Relaxed structures from a DFT study of the reaction Si-H + H2S → Si-SH + H2 of one molecule with one Si-H bond in hydrogenated amorphous silicon carbide (SiC:H) with 42% H (modelled as Si40C44H60)

They can include metastable forms, forms that only their symmetry keeps from distorting, and reference structures, such as a clean host or a free molecule. Many lattices were held, and may come from another functional. Learned potentials proposed many of the starting structures, and made any amorphous part.

A cell of the film with the gas or its products, at a minimum along the reaction's path (44 C, 62 H, 1 S and 40 Si atoms), relaxed in r2SCAN+rVV10:
147
Lattice="11.5108 0.0147 0.3365 0.017 11.3964 0.351 0.337 0.3487 11.2962" pbc="T T T"
C 2.871 0.781 0.23
H 0.526 6.643 0.347
H 7.387 1.312 0.365
Si 1.103 1.468 0.407
H 10.219 3.842 0.434
H 6.547 8.144 0.495
C 4.554 3.501 0.562
H 8.834 6.266 0.584
C 7.99 0.544 0.9
Si 10.25 8.159 0.949
C 11.122 0.346 0.97
H 5.329 10.161 1.073
Si 9.584 1.511 1.209
H 5.339 3.159 1.245
H 3.758 3.934 1.174
H 6.853 5.396 1.432
C 9.361 6.63 1.476
H 10.126 5.869 1.699
Si 1.625 8.934 1.686
C 1.041 2.514 1.972
H 1.779 3.325 1.999
C 5.229 10.524 2.103
Si 3.552 11.444 2.215
Si 6.7 0.177 2.267
H 1.873 5.722 2.272
H 4.661 6.709 2.257
H 11.573 3.01 2.416
H 6.65 8.464 2.359
C 11.176 8.939 2.427
H 6.174 1.559 2.5
H 7.755 4.296 2.456
C 7.137 5.205 2.476
H 9.628 2.018 2.612
Si 2.276 7.078 2.704
H 8.23 9.013 2.764
Si 10.995 10.723 2.845
Si 8.245 6.667 2.93
C 2.726 9.892 2.887
H 3.749 2.283 3.03
H 6.223 4.978 3.018
C 4.149 7.226 3.085
C 7.425 8.341 3.121
C 3.336 1.287 3.235
Si 4.395 9.139 3.179
H 9.614 10.923 3.335
Si 1.488 1.485 3.521
H 11.367 4.995 3.794
C 0.614 11.198 3.995
H 3.849 0.904 4.124
C 1.195 7.774 4.175
Si 10.833 8.13 4.194
H 4.072 4.83 4.289
H 1.846 5.105 4.311
C 7.271 11.034 4.341
C 9.345 6.678 4.445
Si 1.777 9.729 4.463
H 8.313 11.327 4.478
H 0.595 3.434 4.593
H 6.66 0.269 4.669
H 8.516 3.745 4.75
Si 4.477 6.221 4.676
Si 6.883 9.233 4.708
H 6.422 4.809 4.94
Si 10.425 5.278 4.919
C 5.035 9.297 4.918
H 9.762 0.478 5.041
C 1.216 2.641 5.022
H 9.979 2.796 5.011
H 2.2 3.117 5.152
Si 1.561 6.256 5.188
C 9.46 3.712 5.31
C 6.235 5.8 5.373
H 4.759 8.336 5.383
Si 10.978 11.08 5.735
H 4.488 0.393 5.782
Si 7.945 6.61 5.802
C 10.55 9.205 5.755
C 3.164 6.655 6.052
C 7.531 8.352 6.261
C 2.484 9.863 6.349
Si 4.365 10.316 6.323
H 5.925 5.557 6.403
C 11.448 5.973 6.384
H 8.244 11.526 6.486
Si 0.588 2.169 6.741
H 3.391 5.925 6.846
Si 9.035 9.196 6.878
C 11.517 0.392 7.03
Si 11.359 7.837 6.974
Si 2.293 8.099 6.978
Si 9.16 3.817 7.144
C 8.406 5.568 7.383
C 8.448 10.952 7.392
H 5.348 7.196 7.511
H 8.129 2.855 7.632
Si 0.242 4.964 7.578
H 1.701 4.676 7.735
H 7.399 5.266 7.728
Si 6.346 8.271 7.715
C 5.47 9.91 7.829
Si 1.495 10.811 7.816
H 3.769 0.39 7.891
H 6.354 1.105 7.869
C 10.807 3.384 7.985
C 9.967 8.128 8.215
H 4.564 2.672 8.302
C 2.824 0.302 8.442
Si 6.855 11.099 8.377
Si 9.95 11.453 8.386
Si 2.197 2.073 8.532
H 4.841 9.888 8.728
Si 8.837 6.77 8.765
C 2.691 7.882 8.781
C 3.787 2.986 9.015
H 3.736 4.08 8.979
H 2.614 6.805 8.976
H 3.743 8.126 8.97
H 11.442 5.839 9.089
C 7.286 7.706 9.272
Si 10.368 9.488 9.422
C 0.604 10.106 9.371
C 9.92 0.943 9.644
Si 10.695 2.652 9.745
H 6.596 6.993 9.755
C 0.932 2.055 9.885
H 9.317 6.006 9.952
H 1.138 5.266 10.05
Si 1.63 8.743 10.059
C 7.209 10.735 10.158
Si 11.566 0.341 10.382
H 4.758 10.896 10.412
H 5.675 1.69 10.516
H 11.388 7.025 10.526
H 2.414 3.954 10.595
Si 7.656 8.975 10.613
Si 3.324 11.165 10.567
H 6.352 11.113 10.716
Si 4.393 2.414 10.751
C 0.413 7.656 10.897
S 2.108 5.197 10.972
Si 8.76 11.3 11.014
C 9.445 9.481 11.084
H 8.928 3.726 11.2
H 5.309 4.654 11.239
C 9.962 3.368 11.314
C 2.707 9.56 11.293
H 3.628 8.964 11.442

A cell of the film with the gas or its products, at a minimum along the reaction's path (44 C, 62 H, 1 S and 40 Si atoms), relaxed in r2SCAN+rVV10:
147
Lattice="11.5108 0.0147 0.3365 0.017 11.3964 0.351 0.337 0.3487 11.2962" pbc="T T T"
C 2.802 0.798 0.335
H 2.88 4.35 0.334
H 0.591 6.503 0.289
H 7.351 1.292 0.413
Si 1.047 1.493 0.478
C 3.846 3.85 0.468
H 10.152 3.856 0.493
H 6.499 8.142 0.556
H 8.875 6.196 0.685
C 11.077 0.361 1.046
C 7.954 0.539 0.969
Si 10.269 8.109 1.006
H 5.277 10.184 1.139
Si 9.537 1.518 1.278
H 4.066 3.821 1.54
H 6.848 5.392 1.497
C 9.382 6.596 1.573
H 10.147 5.85 1.843
Si 1.599 8.947 1.775
C 0.975 2.564 2.026
H 1.707 3.382 2.06
C 5.182 10.537 2.174
Si 6.654 0.196 2.329
H 1.837 5.732 2.287
H 4.629 6.714 2.336
Si 3.503 11.454 2.302
H 6.625 8.46 2.42
H 6.129 1.584 2.542
H 11.498 3.035 2.492
C 7.112 5.216 2.55
C 11.156 8.938 2.492
H 7.714 4.296 2.556
H 9.576 2.033 2.678
Si 2.237 7.079 2.778
H 8.204 9.025 2.812
Si 10.958 10.725 2.911
Si 8.231 6.673 3.005
C 2.692 9.899 2.983
H 3.699 2.308 3.081
H 6.186 5.014 3.083
C 4.11 7.231 3.159
C 7.406 8.348 3.179
C 3.285 1.317 3.302
Si 4.36 9.148 3.253
H 9.577 10.909 3.408
Si 1.436 1.514 3.576
H 11.338 5.011 3.905
C 0.577 11.214 4.06
H 3.785 0.954 4.207
C 1.158 7.757 4.259
Si 10.806 8.134 4.275
H 4.046 4.842 4.371
H 1.809 5.113 4.387
C 7.235 11.054 4.399
C 9.314 6.692 4.536
Si 1.74 9.74 4.55
H 8.271 11.363 4.537
H 6.615 0.274 4.732
H 0.536 3.453 4.667
H 8.472 3.778 4.795
Si 4.444 6.238 4.752
Si 6.86 9.251 4.764
H 5.907 2.59 5.048
H 6.394 4.846 5.011
Si 10.386 5.29 5.02
C 5.011 9.315 4.986
H 9.736 0.491 5.116
C 1.165 2.66 5.082
H 9.921 2.81 5.071
H 2.149 3.138 5.204
Si 1.529 6.248 5.288
C 9.403 3.725 5.374
C 6.2 5.832 5.447
H 4.734 8.359 5.46
H 6.15 2.454 5.741
H 4.416 0.432 5.814
C 10.534 9.216 5.84
Si 10.955 11.097 5.81
Si 7.905 6.634 5.884
C 3.134 6.658 6.137
C 7.503 8.384 6.325
C 2.453 9.871 6.417
Si 4.332 10.358 6.373
H 5.887 5.577 6.474
C 11.42 5.97 6.502
H 8.235 11.55 6.553
Si 0.562 2.19 6.812
H 3.399 5.936 6.924
Si 9.009 9.212 6.952
C 11.5 0.404 7.109
Si 11.335 7.855 7.07
Si 2.287 8.112 7.077
Si 9.074 3.796 7.201
C 8.35 5.57 7.468
H 5.274 7.291 7.534
C 8.444 10.975 7.459
H 8.03 2.848 7.68
H 7.337 5.271 7.798
Si 6.296 8.337 7.763
C 5.466 10 7.868
Si 1.459 10.813 7.9
H 3.712 0.373 7.973
H 6.402 1.162 7.969
C 10.731 3.353 8.036
Si 11.437 5.053 8.099
C 9.915 8.128 8.293
Si 6.865 11.142 8.445
C 2.767 0.301 8.523
H 4.646 2.241 8.511
Si 9.937 11.456 8.462
Si 2.196 2.109 8.606
S 1.835 5.06 8.732
H 4.864 10.02 8.784
H 4.087 3.868 8.888
Si 8.752 6.787 8.854
C 2.815 8.103 8.863
H 3.693 8.749 8.94
C 3.904 2.809 9.087
H 10.691 5.798 9.126
H 3.145 7.108 9.167
C 7.204 7.754 9.309
Si 10.333 9.483 9.498
C 0.566 10.098 9.459
C 9.895 0.929 9.727
Si 10.652 2.638 9.811
H 6.513 7.039 9.788
C 0.903 2.066 9.949
H 1.282 4.899 9.949
H 9.058 6.072 10.124
Si 1.63 8.761 10.14
C 7.193 10.747 10.23
Si 11.544 0.342 10.46
H 11.416 7.022 10.499
H 4.726 10.987 10.496
Si 7.612 8.978 10.678
Si 3.28 11.205 10.654
H 6.342 11.143 10.787
Si 4.253 2.519 10.928
C 0.446 7.587 10.924
H 5.66 2.028 11.078
Si 8.745 11.281 11.099
H 8.876 3.716 11.247
C 9.419 9.445 11.16
H 4.946 4.831 11.289
C 9.912 3.37 11.371
C 2.679 9.593 11.392
H 3.605 9.003 11.532

A cell of the film after the reaction, with the volatile product taken out (44 C, 60 H, 1 S and 40 Si atoms), relaxed in r2SCAN+rVV10:
145
Lattice="11.5108 0.0147 0.3365 0.017 11.3964 0.351 0.337 0.3487 11.2962" pbc="T T T"
C 2.801 0.798 0.335
H 2.88 4.35 0.335
H 0.592 6.502 0.289
H 7.351 1.291 0.412
Si 1.046 1.493 0.478
C 3.846 3.85 0.469
H 10.152 3.856 0.493
H 6.499 8.142 0.556
H 8.875 6.196 0.685
C 11.077 0.361 1.046
C 7.954 0.539 0.969
Si 10.27 8.109 1.005
H 5.277 10.185 1.14
Si 9.536 1.517 1.277
H 4.067 3.82 1.541
H 6.842 5.407 1.495
C 9.382 6.596 1.573
H 10.146 5.85 1.845
Si 1.6 8.947 1.775
C 0.974 2.564 2.026
H 1.706 3.382 2.06
C 5.182 10.538 2.174
Si 6.653 0.199 2.328
H 1.838 5.732 2.288
H 4.63 6.715 2.337
Si 3.502 11.454 2.302
H 6.629 8.467 2.42
H 6.128 1.587 2.539
H 11.496 3.036 2.492
H 7.711 4.304 2.544
C 7.109 5.224 2.546
C 11.157 8.937 2.492
H 9.576 2.033 2.678
Si 2.238 7.079 2.779
H 8.208 9.03 2.813
Si 10.957 10.725 2.911
Si 8.231 6.677 3.005
C 2.693 9.899 2.983
H 3.698 2.308 3.082
H 6.186 5.018 3.082
C 4.112 7.231 3.16
C 7.409 8.355 3.179
C 3.283 1.317 3.302
Si 4.361 9.148 3.253
H 9.576 10.908 3.408
Si 1.434 1.514 3.576
H 11.339 5.011 3.905
C 0.577 11.214 4.06
H 3.783 0.953 4.206
C 1.159 7.757 4.26
Si 10.807 8.134 4.275
H 4.04 4.841 4.369
H 1.809 5.113 4.388
C 7.233 11.061 4.402
C 9.314 6.69 4.536
Si 1.741 9.74 4.55
H 8.271 11.367 4.536
H 6.616 0.284 4.736
H 0.534 3.453 4.667
H 8.474 3.777 4.791
Si 4.443 6.234 4.752
Si 6.861 9.254 4.765
H 6.388 4.829 5.016
Si 10.387 5.29 5.019
C 5.012 9.316 4.986
H 9.736 0.49 5.116
C 1.163 2.66 5.082
H 9.922 2.809 5.07
H 2.147 3.139 5.203
Si 1.53 6.248 5.289
C 9.403 3.723 5.373
C 6.198 5.819 5.449
H 4.735 8.36 5.461
H 4.429 0.435 5.813
C 10.534 9.214 5.84
Si 10.954 11.096 5.811
Si 7.904 6.629 5.884
C 3.135 6.658 6.138
C 7.501 8.38 6.324
C 2.455 9.873 6.417
Si 4.335 10.36 6.373
H 5.885 5.574 6.478
C 11.42 5.969 6.502
H 8.237 11.546 6.554
Si 0.562 2.19 6.812
H 3.399 5.937 6.926
Si 9.008 9.209 6.952
C 11.5 0.404 7.109
Si 11.335 7.855 7.07
Si 2.289 8.113 7.077
Si 9.073 3.793 7.2
C 8.35 5.568 7.469
H 5.274 7.289 7.535
C 8.444 10.971 7.459
H 8.028 2.845 7.675
H 7.338 5.269 7.8
Si 6.295 8.336 7.763
C 5.467 9.999 7.869
Si 1.459 10.813 7.9
H 3.712 0.374 7.973
H 6.404 1.161 7.964
C 10.73 3.352 8.035
Si 11.436 5.052 8.099
C 9.915 8.127 8.293
Si 6.866 11.142 8.444
C 2.767 0.301 8.523
H 4.645 2.243 8.511
Si 9.937 11.454 8.462
Si 2.196 2.11 8.607
S 1.834 5.06 8.733
H 4.865 10.019 8.784
H 4.085 3.869 8.889
Si 8.752 6.786 8.854
C 2.816 8.103 8.863
H 3.694 8.748 8.94
C 3.903 2.81 9.087
H 10.691 5.797 9.127
H 3.145 7.107 9.166
C 7.205 7.752 9.309
Si 10.333 9.482 9.499
C 0.566 10.098 9.459
C 9.895 0.928 9.727
Si 10.652 2.637 9.811
H 6.514 7.038 9.788
C 0.902 2.066 9.949
H 1.28 4.898 9.949
H 9.058 6.071 10.124
Si 1.631 8.761 10.14
C 7.193 10.747 10.23
Si 11.544 0.342 10.46
H 11.417 7.022 10.499
H 4.726 10.987 10.496
Si 7.612 8.977 10.677
Si 3.28 11.205 10.654
H 6.342 11.142 10.787
Si 4.253 2.519 10.928
C 0.448 7.586 10.925
H 5.659 2.028 11.078
Si 8.745 11.28 11.098
H 8.876 3.716 11.247
C 9.42 9.444 11.16
H 4.945 4.831 11.289
C 9.912 3.37 11.371
C 2.679 9.592 11.392
H 3.606 9.003 11.532

A cell of the film after the reaction, with the volatile product taken out (44 C, 60 H, 1 S and 40 Si atoms), relaxed in r2SCAN+rVV10:
145
Lattice="11.5108 0.0147 0.3365 0.017 11.3964 0.351 0.337 0.3487 11.2962" pbc="T T T"
C 2.813 0.794 0.329
H 2.897 4.343 0.339
H 0.604 6.497 0.281
H 7.363 1.288 0.407
Si 1.058 1.488 0.471
C 3.864 3.843 0.463
H 10.163 3.852 0.485
H 6.509 8.14 0.549
H 8.883 6.193 0.68
C 11.088 0.357 1.039
C 7.965 0.535 0.963
Si 10.28 8.104 0.999
H 5.288 10.181 1.134
Si 9.548 1.513 1.271
H 4.095 3.811 1.533
H 6.83 5.426 1.496
C 9.391 6.592 1.567
H 10.154 5.845 1.838
Si 1.611 8.942 1.769
C 0.986 2.56 2.019
H 1.719 3.377 2.053
C 5.193 10.534 2.168
Si 6.663 0.196 2.322
H 1.851 5.727 2.283
H 4.641 6.711 2.331
Si 3.513 11.45 2.296
H 6.655 8.48 2.409
H 6.138 1.584 2.53
H 11.509 3.032 2.484
H 7.722 4.31 2.512
C 7.116 5.226 2.539
C 11.167 8.932 2.486
H 9.588 2.029 2.671
Si 2.25 7.075 2.773
H 8.234 9.028 2.823
Si 10.968 10.72 2.905
Si 8.241 6.676 2.999
C 2.704 9.895 2.977
H 3.71 2.303 3.077
H 6.203 5.007 3.087
C 4.123 7.228 3.155
C 7.426 8.356 3.175
Si 4.372 9.144 3.247
C 3.293 1.312 3.295
H 9.587 10.905 3.401
Si 1.445 1.51 3.569
H 11.35 5.008 3.9
C 0.587 11.209 4.053
H 3.793 0.948 4.2
C 1.17 7.753 4.254
Si 10.818 8.13 4.269
H 4.051 4.838 4.362
H 1.82 5.108 4.383
C 7.243 11.06 4.397
C 9.324 6.687 4.53
Si 1.752 9.736 4.543
H 8.281 11.367 4.53
H 6.626 0.284 4.73
H 0.544 3.449 4.66
Si 4.454 6.231 4.746
H 8.485 3.774 4.785
Si 6.872 9.253 4.76
H 6.396 4.823 5.023
Si 10.397 5.286 5.014
C 5.023 9.313 4.98
H 9.747 0.487 5.11
C 1.174 2.656 5.075
H 9.933 2.805 5.064
H 2.158 3.134 5.195
Si 1.54 6.244 5.283
C 9.414 3.72 5.367
C 6.208 5.817 5.447
H 4.748 8.357 5.455
H 4.438 0.432 5.807
C 10.545 9.211 5.834
Si 10.965 11.092 5.804
Si 7.915 6.627 5.878
C 3.145 6.654 6.132
C 7.512 8.378 6.318
C 2.466 9.869 6.41
Si 4.345 10.357 6.367
H 5.895 5.584 6.478
C 11.431 5.966 6.497
H 8.249 11.541 6.547
Si 0.573 2.185 6.805
H 3.411 5.933 6.92
Si 9.02 9.205 6.947
C 11.511 0.399 7.103
Si 11.346 7.851 7.064
Si 2.3 8.109 7.07
Si 9.084 3.79 7.194
C 8.361 5.565 7.463
H 5.283 7.289 7.53
C 8.456 10.967 7.453
H 8.038 2.842 7.669
H 7.348 5.266 7.793
Si 6.306 8.334 7.757
C 5.478 9.997 7.862
Si 1.47 10.808 7.893
H 3.723 0.369 7.968
H 6.416 1.159 7.958
C 10.741 3.348 8.029
Si 11.445 5.049 8.094
C 9.927 8.123 8.288
Si 6.877 11.14 8.438
C 2.778 0.296 8.517
H 4.654 2.243 8.502
Si 9.948 11.451 8.456
Si 2.207 2.103 8.599
S 1.845 5.062 8.723
Si 8.764 6.782 8.849
H 4.877 10.018 8.778
H 4.092 3.866 8.885
C 2.828 8.102 8.856
H 3.701 8.754 8.931
C 3.912 2.806 9.081
H 10.695 5.79 9.119
H 3.164 7.109 9.162
C 7.215 7.749 9.303
Si 10.344 9.478 9.493
C 0.577 10.094 9.453
C 9.906 0.924 9.72
Si 10.662 2.633 9.804
H 6.525 7.035 9.782
C 0.913 2.062 9.942
H 1.301 4.837 9.934
H 9.067 6.069 10.12
Si 1.641 8.756 10.134
C 7.204 10.743 10.224
Si 11.555 0.338 10.454
H 11.429 7.016 10.493
H 4.736 10.981 10.49
Si 3.29 11.2 10.648
Si 7.623 8.974 10.671
H 6.353 11.139 10.781
Si 4.265 2.513 10.921
C 0.458 7.581 10.918
H 5.671 2.019 11.067
Si 8.756 11.277 11.092
H 8.887 3.712 11.24
C 9.43 9.441 11.155
H 4.959 4.825 11.278
C 9.923 3.366 11.364
C 2.689 9.588 11.386
H 3.617 8.999 11.526
